When tetragonal As2CaRh2 (#139) (spin-orbit: if heavy) is calculated with r2SCAN with the coupling to phonons, the Sommerfeld constant from r2SCAN with any spin-orbit coupling correction included is 10.48 mJ/(mol K²).
When orthorhombic Au2BaSiTe4 (#23) (temperature: 300) is calculated with Boltzmann equation in the hybrid HSE06, the average κL at 300 K (HSE06, BTE) is 0.45 W/m-K, the LTC in the most thermally resistive direction at 300 K from the phonon Boltzmann equation at the HSE06 level is 0.22 W/m-K, the max/min LTC anisotropy at 300 K (DFT-HSE06 + BTE) is 2.97, the mean frequency-normalised phonon linewidth at 300 K from HSE06 Boltzmann transport is 5.81 % and the coherence fraction κC/κL at 300 K (HSE06, BTE) is 16.29 %.
We ran r2SCAN on a (11-1) slab of monoclinic InMnO6Rb6 (#4) and found that its specific surface energy is 0.3 J/m2.
We ran r2SCAN on Ti2Nb (P6/mmm) and found that its magnetization M is 0.0 Bohr magnetons per atom.
When HgBe2Te3 (Fdd2) is calculated with r2SCAN, the formation energy is -0.3 eV per atom.
When trigonal H6HfSc2 (#164) is calculated with r2SCAN+D4, the magnetization M is 0.0 Bohr magnetons per atom.
We ran r2SCAN on a (0001) slab of rhombohedral B2CaGe2O12Zr2 (#148) (remark: may be polar) and found that its specific surface energy is 2.5 J/m2.
When triclinic In4Se10TiZr (#1) is calculated with r2SCAN+rVV10, the incompressibility is 47 GPa.
When monoclinic potassium tetratitanate (K2Ti4O9) (#12) is calculated with r2SCAN+U, the magnetization M is 0.0 Bohr magnetons per atom.
We ran r2SCAN on HgSn4 (P6/mmm) and found that its density is 8.21 g/cc, its ΔE vs. competing phases is 106 meV/atom, its cohesive energy (E_coh) is 2.59 eV per atom and its DOS(EF) is 0.42 per eV per atom.
We ran r2SCAN on ReO2 (Pbcn) and found that its maximum atomic magnetic moment μ_max is 0.33 μB, its saturation magnetization is 0.00 T and its energy by which FM order is favored over the best competing order is -25 meV per magnetic atom.
We ran MPB, on r2SCAN with the gap of HSE06 on tetragonal BaO6PbTi2 (#107) and found that its smallest distance between the centers of two waveguides for 532 nm light is 676 nm.
When trigonal P2Sc3Te (#164) is calculated with r2SCAN+rVV10, the density is 4.35 g/cc, the ΔE vs. competing phases is 24 meV/atom, the cohesive energy (E_coh) is 5.36 eV per atom and the DOS(EF) is 0.25 per eV per atom.
When monoclinic Sn3Te6Y2 (#12) is calculated with derived from perturbation theory for the dielectric response (r2SCAN), the highest principal index of refraction is 4.88 and the ⟨Z*⟩(Sn) is 6.66 e.
We ran r2SCAN on the (001) surface of MnRuSn (Cmcm) and found that its specific surface energy is 1.4 J/m2.
When tetragonal GeNb2Ti (#131) is calculated with r2SCAN, the formation energy is -0.4 eV per atom.
When monoclinic ruthenium tetraphosphide (RuP4) (#15) (temperature: 600, bands: hse06, carriers: holes, doping: 19) is calculated with strained cells' levels (r2SCAN, without spin-orbit coupling), the DP constant for holes is 2.5 eV.
When Bi3Rh3O11 (P-3m1) is calculated with r2SCAN, the V/N is 12 Å³ per atom.
When Nowotny–Juza lithium zinc phosphide is calculated with r2SCAN, the incompressibility is 70 GPa.
When monoclinic Cu2S3SiTeZn (#8) is calculated with r2SCAN's bands fitted to HSE06's (with spin-orbit coupling), the HSE06 band gap of the underlying bands, including spin–orbit coupling is 1.84 eV.
When tetragonal Lu7Mn9Te32 (#99) is calculated with r2SCAN+rVV10, the density is 6.70 g/cc, the ΔE vs. competing phases is 68 meV/atom, the cohesive energy (E_coh) is 3.71 eV per atom and the DOS(EF) is 0.18 per eV per atom.
We ran r2SCAN on tetragonal AgAuCa2O12Ti4 (#137) and found that its formation energy is -2.7 eV per atom.
We ran r2SCAN on orthorhombic bismuth scandate (BiScO3) (#33) and found that its density is 7.43 g/cc and its cohesive energy (E_coh) is 5.51 eV per atom.
We ran strained cells' levels (r2SCAN, without spin-orbit coupling) on hexagonal aluminum monotelluride (AlTe) (#194) (temperature: 600, bands: hse06, carriers: holes, doping: 19) and found that its DP constant for holes is 3.9 eV.